DFT results

At the PBEsol + spin-orbit coupling level, PdAu2Zn2 (R-3m, rhombohedral) shows a ħω_p,a of 7.2 eV and a plasma frequency ω_p along c of 5.0 eV.